| Formula | Space group | Case | Theory | Remark | Result |
|---|---|---|---|---|---|
| Ag6AsPSe8 | Pm | - | GW (G0W0@r²SCAN) | doubtful: the cells may differ in a second way, such as a distortion that only some of them made, so their differences needn't come from the stated change | calculated band gap 1.05 eV |
| Sn3Zn4S3Se4 | R3m | - | PET-OMat-S (machine-learned potential) | doubtful: it relaxed to a cell whose proportions differ from the given one's by over 8% | energy of formation -0.45 eV/atom |
| RuCoAg2Al6 intermetallic | P3m1 | -3.6% biaxial strain in the (10-10) plane, other dimensions held | HSE06 | - | density of states within about 0.2 eV of the Fermi level 0.264 states/eV per atom; energy relative to the unstrained cell 42.66 meV/atom; mean in-plane stress, positive in tension -13.06 GPa |
| Ta3Ir2PdGaAl2 | Amm2 | - | LDA | doubtful: it includes the strain energy of another functional's geometry | energy of formation -0.58 eV/atom |